First-principles data

methylated amorphous SiO2 as a model for SiOCH, with 2.8 Si–CH3 nm⁻² and 1.4 OH nm⁻², reaction [CHO2]* + Ru(tmm)(CO)3 → [CHO2]Ru(tmm)(CO)2* + CO (Ru(tmm)(CO)3 = tricarbonyl(trimethylenemethane)ruthenium) at a full inhibitor layer of HCOOH (bound by HCOOH + OH* → CHO2* + H2O; 1.4 per nm²), 1.45 nm² surface unit cell, gas-phase pressure of 10 Pa | transition-state theory on ωB97M-V//r²SCAN+rVV10 (remark: not checked against measurements; an unconfirmed saddle; one patch of a glass that a learned potential made; the slab may have a lower form; with estimated vibrations) | log10 of the rate constant of the reaction from the adsorbed state in s⁻¹ (250 °C): -5.2
a-Si3N4 with 4.3 NH2/nm² and 4.3 NH/nm², reaction [C2H3O2]* + Ru(EtCp)(dmpd) → dmpd* + [C2H3O2]Ru(EtCp) (Ru(EtCp)(dmpd) = (2,4-dimethylpentadienyl)(ethylcyclopentadienyl)ruthenium) at a full inhibitor layer of acetic acid (bound by AcOH + NH2* → C2H3O2* + NH3; 4.3 per nm²), 1.16 nm² surface unit cell, gas-phase pressure of 10 Pa | transition-state theory on optB88-vdW//r²SCAN+rVV10 (remark: not checked against measurements; from a constrained structure, not a true saddle; its edge-sharing tetrahedra may be unusually reactive; one patch of a glass that a learned potential made; the slab has a lower form; with estimated vibrations) | log10 of the rate constant of the reaction from the adsorbed state in s⁻¹ (250 °C): -40.0